| compound | case | method | remark | reacting H–C bond distance at the saddle point [Å] | reacting Ru–O bond distance at the saddle point [Å] | shortest reacting O–H bond distance in the transition-state structure, of 3 [Å] | largest of 3 reacting O–H interatomic distances at the saddle point [Å] | shortest reacting Ru–C bond distance in the transition-state structure, of 5 [Å] | largest of 5 reacting Ru–C interatomic distances at the saddle point [Å] |
|---|---|---|---|---|---|---|---|---|---|
| amorphous SiO2 with 4.1 OH per nm² | reaction O-H* + Ru(EtCp)2 → O-Ru(EtCp)* + EtCpH (Ru(EtCp)2 = bis(ethylcyclopentadienyl)ruthenium) at a full inhibitor layer of benzotriazole (bound by benzotriazole + OH* → C6H4N3* + H2O; 2.1 per nm²), less one molecule per cell,, 1.45 nm² cell | r2SCAN+rVV10 | one patch of a glass that a learned potential made; the reference layer relaxed to a lower form; the slab has a lower form | 1.36 | 3.82 | 1.01 | 1.50 | 2.17 | 2.21 |